Computed values

* sodium metaborate (NaBO2) (No. 36), uniaxially strained by -3% along [010]: HSE06 (remark: without LO-TO splitting) ω_max(Γ) 1489 cm-1
* Al6TeO12 (No. 148): HSEsol (remark: without LO-TO splitting) ω_max(Γ) 843 cm-1